DFT results

Rh₂BiAsS₂ (space group P2₁) by PET-OMat-S (machine-learned potential) => lowest zone-centre optic mode frequency (negative when imaginary) 87.83 cm-1
Cu4Cd2SnSiS2Se6 (space group Cm), +3% uniaxial strain along [001] by DFT (PBEsol) => mean atomic volume 22.4 A^3/atom
Cu₃FeSe₂S₂ (space group Cmm2) by WC => N(E) within ~0.2 eV of EF 0.372 states/eV per atom, spin polarization near the Fermi level 94.51 %, maximum spin magnetic moment on a single atom 2.528 μB
Co₃Pt₅ (space group Cmmm), FM state by DFT (LDA) => N(E) within ~0.4 eV of EF 1.319 states/eV per atom, spin polarization near the Fermi level -44.12 %, maximum spin magnetic moment on a single atom 1.889 μB